Computed values

r²SCAN gives tetragonal BaSrBiScO6 [I-4] a volume of 14.3 Å³/atom. r2SCAN+rVV10 gives Ni8In3GaTaTe8 [P63/mmc] a net magnetic moment of 0.00 μB/atom. r²SCAN gives monoclinic NaSc6HfTa2C6F6 [C2/m] a shear modulus of 58 GPa and a Young's modulus of 140 GPa. r²SCAN gives Nd4Si2O7S3 [I41/amd] (remark: 4f moments left out) a net magnetic moment of 0.00 μB/atom. PBE0 gives monoclinic Al3F11 [P2_1/c] a formation energy of -3.19 eV/atom. r²SCAN gives the (100) surface plane of triclinic Bi2Mg16Cd7Te23 [P1] a surface energy of 0.31 J/m2. TASK gives orthorhombic MgBePtO4 [Pnma] a calculated excess of the least direct gap over the band gap in TASK of 0.05 eV. r²SCAN predicts that the (112) surface plane of tetragonal Fe2Co4ZnAl [P4/mmm] has a work function of 4.75 eV.